Calculated properties

Crystal & Space group & Case & Method & Remark & Result \\
\hline
rhombohedral In$_2$Al$_5$Sb$_6$As & R3m, rhombohedral & under biaxial strain of -3% in the (0001) plane & r²SCAN & - & E(ε) − E(0) 20.70 meV atom⁻¹; mean in-plane stress σ$_∥$ (positive = tensile) -3.821 GPa \\
rhombohedral Mg$_2$In$_3$ & R$\bar{3}$m, rhombohedral & under biaxial strain of -1.5% in the (11$\bar{2}$0) plane & GGA-PBEsol & doubtful & E(ε) − E(0) 2.966 meV atom⁻¹ \\
monoclinic Zr$_4$Ir$_4$Si$_3$Ge & Pm, monoclinic & -4.5% strain along [100], no Poisson relaxation & MACE-MPA-0 (machine-learned potential) & - & E(ε) − E(0) 31.53 meV atom⁻¹; σ (uniaxial, tension positive) -14.16 GPa \\
hexagonal CsSrCO$_3$F & P$\bar{6}$m2, hexagonal & under biaxial strain of -3% in the (11$\bar{2}$0) plane & r²SCAN & - & E(ε) − E(0) 10.83 meV atom⁻¹; mean in-plane stress σ$_∥$ (positive = tensile) -3.200 GPa \\
Ga5AlAs4Sb2 & P3m1 & -2.4% biaxial strain in the (0001) plane & GGA-PBEsol & - & E(ε) − E(0) 13.69 meV atom⁻¹; mean in-plane stress σ$_∥$ (positive = tensile) -3.740 GPa \\
D019 WCo3 & P63/mmc & -1.2% biaxial strain in the (0001) plane & HSE & doubtful & E(ε) − E(0) 6.569 meV atom⁻¹; mean in-plane stress σ$_∥$ (positive = tensile) -8.123 GPa \\
rhombohedral Tl$_4$SnSe$_8$ & R3m, rhombohedral & -2.25% strain along [0001], no Poisson relaxation & SCAN+rVV10 & - & E(ε) − E(0) 3.330 meV atom⁻¹; σ (uniaxial, tension positive) -1.615 GPa \\
orthorhombic HfTiV$_2$N$_4$ & Pmm2, orthorhombic & +1.6% strain along [001], no Poisson relaxation & PET-OMat-S (machine-learned potential) & - & E(ε) − E(0) 3.383 meV atom⁻¹; σ (uniaxial, tension positive) 6.448 GPa \\
CuAuSn & I4/mmm & +3% biaxial strain in the (001) plane, other dimensions held & SevenNet-l3i5 (machine-learned potential) & - & E(ε) − E(0) 17.16 meV atom⁻¹; mean in-plane stress σ$_∥$ (positive = tensile) 4.410 GPa \\
KAgO2 & Pmmm & -3% biaxial strain in the (001) plane & PET-MAD-S 1.6 (machine-learned potential) & - & E(ε) − E(0) 12.72 meV atom⁻¹; mean in-plane stress σ$_∥$ (positive = tensile) -4.565 GPa \\
Ga2AlPAs2 & Imm2 & -3% biaxial strain in the (010) plane & GFN1-xTB (tight binding) & - & E(ε) − E(0) 16.27 meV atom⁻¹; mean in-plane stress σ$_∥$ (positive = tensile) -3.873 GPa \\
rhombohedral NaCl$_3$ & R$\bar{3}$m, rhombohedral & uniaxially strained by -0.5% along [1$\bar{1}$00] & PET-OMat-S (machine-learned potential) & - & E(ε) − E(0) -0.006 meV atom⁻¹; σ (uniaxial, tension positive) 0.004 GPa \\